optB88-vdW//rev-vdW-DF2 run on Si/Ti-terminated (131) surface of C54-type TiSi₂ with an adsorbed CH₃O layer (lattice constants a < b < c), 1.11 nm² cell (remark: not checked against measurements; the surface itself rearranges; at best metastable in rev-vdW-DF2; may be far too high, as forms that rebuild the surface were set aside) finished: coverage-dependent average formation energy per adsorbate, θ = 12.7 nm⁻², relative to CH₄, H₂O and H₂ in the gas phase = 0.57 eV, coverage-dependent average formation energy per adsorbate, θ = 13.6 nm⁻², relative to CH₄, H₂O and H₂ in the gas phase = 0.79 eV
rev-vdW-DF2 run on SiH₃-covered Ru(0001), 1.02 nm² cell finished: average formation energy per adsorbate at a coverage of 1.0 nm⁻², relative to gas-phase SiH₄ and H₂ = -2.60 eV, average formation energy per adsorbate at a coverage of 5.9 nm⁻², relative to gas-phase SiH₄ and H₂ = -2.33 eV, average formation energy per adsorbate at a coverage of 6.9 nm⁻², relative to gas-phase SiH₄ and H₂ = -2.07 eV